TASK on r2SCAN geometries predicts that BP (space group F-43m) doped with 6.7×10²⁰ cm⁻³ Sn occupying 1.56% of the B sublattice (non-SOC calculation, ordered array of neutral impurities, host at its undoped r2SCAN lattice constants) (remark: not checked against measurements) has a cell volume times rms matrix element of the dopant potential between conduction states separated by 0.69 Å⁻¹ and lying 0.04 eV from the band edge of 3 eV Å³.

LAK on r2SCAN geometries predicts that GaAs (space group F-43m) doped with 3.4×10²⁰ cm⁻³ P occupying 1.56% of the As sublattice (non-SOC calculation, ordered array of neutral impurities, host at its undoped r2SCAN lattice constants) (remark: not checked against measurements) has a cell volume times rms matrix element of the dopant potential between conduction states separated by 0.96 Å⁻¹ and lying 0.43 eV from the band edge of 12 eV Å³.

TASK on r2SCAN geometries predicts that a 3C-SiC crystal (F-43m) with 1.5×10²¹ sulfur atoms per cubic centimeter incorporated on 3.12% of its carbon sites (non-SOC calculation, ordered array of neutral impurities, host at its undoped r2SCAN lattice constants) (remark: not checked against measurements) has a cell volume times rms matrix element of the dopant potential between conduction states separated by 1.44 Å⁻¹ and lying 0.00 eV from the band edge of 130 eV Å³.

LAK on r2SCAN geometries predicts that Zn2SnO4 (P4122) with Hf on 6.25% of the Zn sites (1.5×10²¹ cm⁻³) (periodic array of neutral dopants, site beside 6 O, at the undoped r2SCAN lattice, site symmetry 2, no spin-orbit coupling) (remark: not checked against measurements; another form is close in energy, and other methods may prefer it) has a cell volume times rms matrix element of the dopant potential between conduction states separated by 0.81 Å⁻¹ and lying 1.69 eV from the band edge of 24 eV Å³.

HSE06 on r2SCAN geometries gives bromine-doped In₂O₃ (Ia-3) containing 9.5×10²⁰ cm⁻³ of substitutional Br_O (2.08% of that sublattice) (non-SOC calculation, ordered array of neutral impurities, host at its undoped r2SCAN lattice constants) (remark: not checked against measurements) a cell volume times rms matrix element of the dopant potential between conduction states separated by 0.62 Å⁻¹ and lying 1.21 eV from the band edge of 27 eV Å³.

LAK on r2SCAN geometries predicts that Zn₂SnO₄ (P₄₁₂₂) with substitutional H_O on 1.56% of O sites, 7.7×10²⁰ /cm³ (dopants neutral and periodically repeated, neighbours 3 Zn and 1 Sn, cell held at the undoped r2SCAN lattice, Wyckoff site symmetry 1, SOC off) (remark: not checked against measurements) has a cell volume times rms matrix element of the dopant potential between conduction states separated by 0.63 Å⁻¹ and lying 1.11 eV from the band edge of 130 eV Å³.

LAK on r2SCAN+rVV10 geometries predicts that 2H-WS₂ (space group P63/mmc) with Cl replacing 1% of the S atoms (3.7×10²⁰ cm⁻³) (bulk layered, fixed cell of the undoped crystal (r2SCAN+rVV10), periodic neutral dopants, mirror-only m site, SOC excluded) (remark: not checked against measurements; another form is close in energy, and other methods may prefer it) has a cell volume times rms matrix element of the dopant potential between conduction states separated by 0.79 Å⁻¹ and lying 0.02 eV from the band edge of 43 eV Å³.

TASK on r2SCAN geometries predicts that BP (F-43m) with 3.12% of the B atoms replaced by C (1.3×10²¹ cm⁻³) (non-SOC calculation, ordered array of neutral impurities, host at its undoped r2SCAN lattice constants) (remark: not checked against measurements) has a cell volume times rms matrix element of the dopant potential between conduction states separated by 0.69 Å⁻¹ and lying 0.04 eV from the band edge of 57 eV Å³.

TASK on r2SCAN geometries predicts that ZnO (P63mc) with Lu on 1.39% of the Zn sites (5.9×10²⁰ cm⁻³) (periodic array of neutral dopants, at the undoped r2SCAN lattice, no spin-orbit coupling) (remark: not checked against measurements) has a cell volume times rms matrix element of the dopant potential between conduction states separated by 0.40 Å⁻¹ and lying 0.54 eV from the band edge of 45 eV Å³.

r2SCAN on r2SCAN+rVV10 geometries predicts that 2H-MoSe₂ (space group P63/mmc) with Te replacing 2.08% of the Se atoms (6.7×10²⁰ cm⁻³) (layered crystal in bulk form, neutral dopant superlattice, r2SCAN+rVV10 cell parameters of the undoped host, SOC excluded) (remark: not checked against measurements) has a cell volume times rms matrix element of the dopant potential between conduction states separated by 0.63 Å⁻¹ and lying 0.01 eV from the band edge of 5 eV Å³.

LAK on r2SCAN geometries gives rutile GeO₂:H (P42/mnm) with H_O on 1.04% of O sites, 7.5×10²⁰ cm⁻³ (non-SOC calculation, ordered array of neutral impurities, host at its undoped r2SCAN lattice constants) (remark: not checked against measurements) a cell volume times rms matrix element of the dopant potential between conduction states separated by 0.62 Å⁻¹ and lying 1.07 eV from the band edge of 230 eV Å³.

HSE06 on r2SCAN geometries gives InSb (space group F-43m) doped with 4.5×10²⁰ cm⁻³ Si occupying 3.12% of the In sublattice (regular array of uncharged dopant atoms, r2SCAN+rVV10-optimized cell of the undoped host, spin-orbit effects omitted) (remark: not checked against measurements) a cell volume times rms matrix element of the dopant potential between conduction states separated by 0.83 Å⁻¹ and lying 0.74 eV from the band edge of 260 eV Å³.

DFT-r2SCAN gives AlN (space group P63mc) doped with 1.3×10²¹ cm⁻³ Tl (2.78% of the Al sublattice) (non-SOC calculation, ordered array of neutral impurities, host at its undoped r2SCAN lattice constants) (remark: not checked against measurements) a cell volume times rms matrix element of the dopant potential between conduction states separated by 0.63 Å⁻¹ and lying 0.80 eV from the band edge of 43 eV Å³.

DFT-r2SCAN predicts that In2O3 (Ia-3) with Mo on 3.12% of the In sites (9.5×10²⁰ cm⁻³) (periodic array of neutral dopants, site beside 6 O, at the undoped r2SCAN lattice, site symmetry -3, no spin-orbit coupling) (remark: not checked against measurements; another form is close in energy, and other methods may prefer it; dopant states pin the Fermi level, so the carrier count is an estimate) has a cell volume times rms matrix element of the dopant potential between conduction states separated by 0.62 Å⁻¹ and lying 1.21 eV from the band edge of 58 eV Å³.

LAK on r2SCAN geometries gives wurtzite CdSe (P6₃mc) in which Br replaces 6.25% of the Se atoms, a dopant density of 1.1×10²¹ cm⁻³ (regular array of uncharged dopant atoms, r2SCAN+rVV10-optimized cell of the undoped host, spin-orbit effects omitted) (remark: not checked against measurements) a cell volume times rms matrix element of the dopant potential between conduction states separated by 0.45 Å⁻¹ and lying 0.98 eV from the band edge of 52 eV Å³.

LAK on r2SCAN geometries gives diamond (space group Fd-3m) doped with 1.56 at.% substitutional antimony on carbon sites (2.8×10²¹ atoms/cm³) (non-SOC calculation, ordered array of neutral impurities, host at its undoped r2SCAN lattice constants) (remark: not checked against measurements) a cell volume times rms matrix element of the dopant potential between conduction states separated by 0.88 Å⁻¹ and lying 0.00 eV from the band edge of 47 eV Å³.

DFT-r2SCAN gives AlN (P63mc) with P on 2.78% of the N sites (1.3×10²¹ cm⁻³) (periodic array of neutral dopants, at the undoped r2SCAN lattice, no spin-orbit coupling) (remark: not checked against measurements) a cell volume times rms matrix element of the dopant potential between conduction states separated by 0.63 Å⁻¹ and lying 0.80 eV from the band edge of 61 eV Å³.

DFT-r2SCAN predicts that MgZnO2 (Pmc21) with Si on 12.5% of the Mg sites (2.6×10²¹ cm⁻³) (ordered alloy, periodic array of neutral dopants, at the undoped r2SCAN lattice, no spin-orbit coupling) (remark: not checked against measurements) has a cell volume times rms matrix element of the dopant potential between conduction states separated by 0.96 Å⁻¹ and lying 1.88 eV from the band edge of 34 eV Å³.

TASK on r2SCAN+rVV10 geometries predicts that 2H-MoTe₂ (space group P63/mmc) with O replacing 1% of the Te atoms (2.6×10²⁰ cm⁻³) (layered crystal in bulk form, neutral dopant superlattice, r2SCAN+rVV10 cell parameters of the undoped host, SOC excluded) (remark: not checked against measurements) has a cell volume times rms matrix element of the dopant potential between conduction states separated by 0.71 Å⁻¹ and lying 0.00 eV from the band edge of 39 eV Å³.

LAK on r2SCAN geometries gives SrTiO₃ in the cubic Pm-3m structure with 6.25% of the Sr atoms replaced by Y (1.0×10²¹ cm⁻³) (non-SOC calculation, ordered array of neutral impurities, host at its undoped r2SCAN lattice constants) (remark: not checked against measurements; forms that distort the whole host were lower) a cell volume times rms matrix element of the dopant potential between conduction states separated by 0.80 Å⁻¹ and lying 0.09 eV from the band edge of 5 eV Å³.

HSE06 on r2SCAN geometries predicts that InGaZnO4 (R3m) with La on 11.1% of the In sites (1.4×10²¹ cm⁻³) (crystal with Ga and Zn in separate layers, periodic array of neutral dopants, at the undoped r2SCAN lattice, no spin-orbit coupling) (remark: not checked against measurements) has a cell volume times rms matrix element of the dopant potential between conduction states separated by 0.73 Å⁻¹ and lying 1.51 eV from the band edge of 20 eV Å³.

TASK on r2SCAN geometries gives the P6₃mc phase of ZnO with 1.39% of its zinc atoms replaced by scandium (5.9×10²⁰ cm⁻³) (non-SOC calculation, ordered array of neutral impurities, host at its undoped r2SCAN lattice constants) (remark: not checked against measurements) a cell volume times rms matrix element of the dopant potential between conduction states separated by 0.40 Å⁻¹ and lying 0.54 eV from the band edge of 27 eV Å³.

LAK on r2SCAN geometries predicts that InP (F-43m) with 6.25% of the In atoms replaced by Sc (1.2×10²¹ cm⁻³) (regular array of uncharged dopant atoms, r2SCAN+rVV10-optimized cell of the undoped host, spin-orbit effects omitted) (remark: not checked against measurements) has a cell volume times rms matrix element of the dopant potential between conduction states separated by 1.07 Å⁻¹ and lying 0.81 eV from the band edge of 78 eV Å³.

TASK on r2SCAN geometries predicts that AlN (space group P63mc) doped with 1.3×10²¹ cm⁻³ As (2.78% of the N sublattice) (non-SOC calculation, ordered array of neutral impurities, host at its undoped r2SCAN lattice constants) (remark: not checked against measurements) has a cell volume times rms matrix element of the dopant potential between conduction states separated by 0.63 Å⁻¹ and lying 0.80 eV from the band edge of 86 eV Å³.

LAK on r2SCAN geometries gives substitutionally In-doped MgZnO₂ (Pmc21), In_Zn on 3.12% of the Zn sites, 6.6×10²⁰ cm⁻³ (chemically ordered alloy, periodic neutral impurities, r2SCAN lattice of the undoped host, spin-orbit coupling neglected) (remark: not checked against measurements) a cell volume times rms matrix element of the dopant potential between conduction states separated by 0.56 Å⁻¹ and lying 0.78 eV from the band edge of 220 eV Å³.

LAK on r2SCAN geometries gives InGaZnO₄ (space group R3m) doped with 1.4×10²¹ cm⁻³ Se on 11.1% of the Ga sites (Ga and Zn on separate crystal planes, periodically arranged neutral dopants, cell fixed to the undoped r2SCAN one, site point group m, spin-orbit interaction omitted) (remark: not checked against measurements; another form is close in energy, and other methods may prefer it) a cell volume times rms matrix element of the dopant potential between conduction states separated by 0.73 Å⁻¹ and lying 1.51 eV from the band edge of 100 eV Å³.

LAK on r2SCAN geometries predicts that MgZnO₂:Cl (space group Pmc2₁) with Cl substituting 6.25% of O, [Cl_O] = 2.6×10²¹ cm⁻³ (ordered alloy, periodic array of neutral dopants, site beside 2 Mg and 2 Zn, at the undoped r2SCAN lattice, site symmetry m, no spin-orbit coupling) (remark: not checked against measurements; another form is close in energy, and other methods may prefer it) has a cell volume times rms matrix element of the dopant potential between conduction states separated by 0.96 Å⁻¹ and lying 1.88 eV from the band edge of 26 eV Å³.

HSE06 on r2SCAN geometries gives InP (F-43m) with Ga on 3.12% of the In sites (6.1×10²⁰ cm⁻³) (periodic array of neutral dopants, at the undoped r2SCAN+rVV10 lattice, no spin-orbit coupling) (remark: not checked against measurements) a cell volume times rms matrix element of the dopant potential between conduction states separated by 0.93 Å⁻¹ and lying 0.90 eV from the band edge of 63 eV Å³.

TASK on r2SCAN+rVV10 geometries predicts that 2H-MoTe₂ (space group P63/mmc) with Se replacing 1% of the Te atoms (2.6×10²⁰ cm⁻³) (layered crystal in bulk form, neutral dopant superlattice, r2SCAN+rVV10 cell parameters of the undoped host, SOC excluded) (remark: not checked against measurements) has a cell volume times rms matrix element of the dopant potential between conduction states separated by 0.71 Å⁻¹ and lying 0.00 eV from the band edge of 12 eV Å³.

HSE06 on r2SCAN geometries gives InP (space group F-43m) doped with 6.1×10²⁰ cm⁻³ Al occupying 3.12% of the In sublattice (regular array of uncharged dopant atoms, r2SCAN+rVV10-optimized cell of the undoped host, spin-orbit effects omitted) (remark: not checked against measurements) a cell volume times rms matrix element of the dopant potential between conduction states separated by 0.93 Å⁻¹ and lying 0.90 eV from the band edge of 32 eV Å³.

HSE06 on r2SCAN geometries gives α-Ga₂O₃ (R-3c) with F/(F+O) = 2.08% (1.3×10²¹ cm⁻³) (non-SOC calculation, ordered array of neutral impurities, host at its undoped r2SCAN lattice constants) (remark: not checked against measurements) a cell volume times rms matrix element of the dopant potential between conduction states separated by 0.70 Å⁻¹ and lying 1.31 eV from the band edge of 35 eV Å³.